Simulation summary

Crystal	Symmetry	Case	Functional	Remark	Result	expt.
aluminum nitride	F-43m	-	DFT (r2SCAN)	-	maximum Pockels coefficient r_max 0.90 pm/V; largest product of the cubed refractive index and the Pockels coefficient 8.03 pm/V; max. EO figure of merit n³r/ε_r (ε_r parallel to the field) 1.00 pm/V	-
Imma MgB7(010) on C2/m BiSe2(100)	-	-	r2SCAN+rVV10 with HSE06 band edges	-	valence band offset of MgB7 with respect to BiSe2 -0.33 eV; conduction band offset of MgB7 with respect to BiSe2 1.11 eV	-
MgSiAs2 (001) deposited on InGaP2 (001) [zincblende (100)], coincidence cell 3	-	-	r2SCAN+rVV10	-	work of separation W_sep 2.31 J/m2	-
Ca9Al4	I4/m	-	DFT (r2SCAN)	-	main component V_zz of the EFG tensor at Al -1.72 ×10²¹ V/m²; asymmetry parameter of the electric field gradient at Al 0.71; Al quadrupolar coupling constant C_Q (absolute value) 6.09 MHz; highest Al NQR frequency 1.69 MHz	-
SrIrPdGe2	P4/nmm	recoil-free γ-ray resonance absorption by iridium-193	DFT (r2SCAN)	-	Ir quadrupole splitting -0.53 mm/s; main component V_zz of the EFG tensor at Ir -3.47 ×10²¹ V/m²; asymmetry parameter of the electric field gradient at Ir 0.00	-
MgHfPd2Bi2	I-42d	-	DFT (r2SCAN)	-	main component V_zz of the EFG tensor at Hf -1.63 ×10²¹ V/m²	-
PdP2	C2/c	-	GW (G₀W₀@r2SCAN)	-	calculated smallest direct gap 1.18 eV; calculated fundamental gap including spin–orbit effects 0.80 eV; calculated spin-orbit-corrected direct band-gap energy 1.17 eV	band gap = 0.65 eV
VNiRhIr	Pmmm	-	DFT (r2SCAN)	-	main component V_zz of the EFG tensor at Ir 11.0 ×10²¹ V/m²; asymmetry parameter of the electric field gradient at Ir 0.48	-
TaPtAl	F-43m	-	DFT (r2SCAN)	-	polaron-renormalised hole mass 0.30 m_0	-
LiPuNS	R-3m	-	DFT (r2SCAN)	-	cohesive energy per atom 4.80 eV per atom; theoretical density 7.61 g cm⁻³	-
Ba2Au	C2/m	-	r2SCAN+rVV10	-	Ba 5d contribution to N(E_F) in states per eV per Ba atom 0.88; Au 5d contribution to N(E_F) in states per eV per Au atom 0.026	-
Al5P3S3	Pmm2	-	r2SCAN with spin–orbit coupling	-	intrinsic carrier concentration at 900 K 6.3e+14 per cm³	-
Ba2Zn2I	R-3m	-	r2SCAN+rVV10	-	electronic density of states at the Fermi level N(E_F) 0.64 per eV per atom; bare Sommerfeld coefficient 7.60 mJ/(mol K²)	-
spinel CuV2S4	-	-	r2SCAN0	-	ΔH_f -1.24 eV per atom	-
ScFeRh4Ga2	P4/mmm	-	r2SCAN with spin–orbit coupling	-	MAE/V 0.22 MJ/m³; magnetic anisotropy energy (MAE) 0.16 meV per magnetic atom	-
manganese(III) sulfate	R-3	at 300 K	r2SCAN+U	-	frequency at 90% cumulative lattice thermal conductivity 156 cm-1	-
CsAuPo	Pmma	-	r2SCAN+rVV10 shifted to the HSE06 gap	-	linear absorption coefficient (direct transitions, 589 nm) 5.2 per μm	-
BaCaHgP2	Cmc21	-	r2SCAN+rVV10	-	main component V_zz of the EFG tensor at Hg 16.9 ×10²¹ V/m²; asymmetry parameter of the electric field gradient at Hg 0.67; Hg quadrupolar coupling constant C_Q (absolute value) 158 MHz; highest Hg NQR frequency 84.6 MHz	-
antiperovskite Sc3PbB	-	mobile holes (h⁺)	HSE06 with spin–orbit coupling	-	thermoelectric power at 600 K and a carrier density of 1e+18 cm⁻³ 24 μV K⁻¹; thermoelectric power at 600 K and a carrier density of 1e+19 cm⁻³ 25 μV K⁻¹; thermoelectric power at 600 K and a carrier density of 1e+20 cm⁻³ 33 μV K⁻¹; thermoelectric power at 600 K and a carrier density of 1e+21 cm⁻³ 70 μV K⁻¹	-
Ca2Pd3PtSn4	P-4m2	-	DFT (r2SCAN)	-	main component V_zz of the EFG tensor at Pt 3.95 ×10²¹ V/m²; asymmetry parameter of the electric field gradient at Pt 0.00	-
WNiPt	Imm2	-	DFT (r2SCAN)	-	main component V_zz of the EFG tensor at Pt -2.27 ×10²¹ V/m²; asymmetry parameter of the electric field gradient at Pt 0.96	-
La3AgC	C2/m	-	DFT (r2SCAN)	-	cohesive energy per atom 4.68 eV per atom; electronic density of states at the Fermi level N(E_F) 0.64 per eV per atom; bare Sommerfeld coefficient 7.55 mJ/(mol K²)	-
SrIrSb2	Cmcm	-	r2SCAN+rVV10	-	Ir quadrupolar coupling constant C_Q (absolute value) 167 MHz; highest Ir NQR frequency 83.7 MHz	-
Mn2PtAu4	C2/m	-	DFT (r2SCAN)	-	main component V_zz of the EFG tensor at Pt -11.5 ×10²¹ V/m²; asymmetry parameter of the electric field gradient at Pt 0.07	-
La4Pt5Au2	P2/m	-	DFT (r2SCAN)	-	main component V_zz of the EFG tensor at Au 37.0 ×10²¹ V/m²; asymmetry parameter of the electric field gradient at Au 0.88; Au quadrupolar coupling constant C_Q (absolute value) 489 MHz; highest Au NQR frequency 275 MHz	-
Yb2IrIn8	P4/mmm	-	DFT (r2SCAN)	-	main component V_zz of the EFG tensor at Ir 0.50 ×10²¹ V/m²; asymmetry parameter of the electric field gradient at Ir 0.00; Ir quadrupolar coupling constant C_Q (absolute value) 9.81 MHz; highest Ir NQR frequency 4.91 MHz	-
LaCo3Zn2	P6/mmm	-	r2SCAN with spin–orbit coupling	-	orbital magnetic moment of lanthanum with spins along c -0.012 μB; orbital magnetic moment of zinc with spins along c 0.000 μB; La orbital moment for magnetization along the a axis -0.020 μB; Zn orbital moment for magnetization along the a axis -0.002 μB	-
silver tantalate	R-3c	Ta-site W (W_Ta)	r2SCAN with HSE06 band edges	further charges may be stable	trap level E_t − E_v (+1/0) 3.01 eV; trap depth E_c − E_t (+1/0) 0.37 eV; trap level E_t − E_v (0/-2) 3.27 eV; trap depth E_c − E_t (0/-2) 0.10 eV	-
Mg2IrCu	P4/mmm	recoil-free γ-ray resonance absorption by iridium-193	DFT (r2SCAN)	-	Ir quadrupole splitting -2.45 mm/s; main component V_zz of the EFG tensor at Ir -15.9 ×10²¹ V/m²; asymmetry parameter of the electric field gradient at Ir 0.00	-
quaternary Heusler TiFeCoSn	-	-	r2SCAN with spin–orbit coupling	-	MAE/V -0.44 MJ/m³; magnetic anisotropy energy (MAE) -0.076 meV per magnetic atom	-
double perovskite NaPr2IrO6	-	-	DFT (r2SCAN)	-	root-mean-square displacement of iridium atoms along a at 298 K 0.060 Å; root-mean-square displacement of iridium atoms along b at 298 K 0.058 Å; root-mean-square displacement of iridium along the c axis at 298 K 0.060 Å; root-mean-square displacement of oxygen atoms along a at 298 K 0.089 Å; root-mean-square displacement of oxygen atoms along b at 298 K 0.083 Å; root-mean-square displacement of oxygen along the c axis at 298 K 0.090 Å	-
TlCd(NO2)3	R3	-	DFT (r2SCAN)	-	root-mean-square displacement of oxygen along the c axis at 298 K 0.163 Å; rms vibrational amplitude of oxygen in a direction perpendicular to c at 298 K 0.160 Å	-